scandium nitride Sc3N2 (P-3m1), neutral missing nitrogen atom, cell size N_atoms = 35
functional: HSE06
density of states within about 0.4 eV of the Fermi level: 0.367 states/eV per atom

Mn5Fe2Ni3 intermetallic (Cmmm)
functional: PBEsol
remark: without LO-TO splitting
highest zone-center phonon: 304 cm-1

cadmium zinc telluride Cd5ZnTe6 (P31m), (10-10) facet, 20.4 Å thick layer
functional: r2SCAN
surface energy: 0.2 J/m2

Ba2GeNAs (P21/m), (010) surface, 10.4 Å film
functional: r2SCAN
electron affinity: 2.6 eV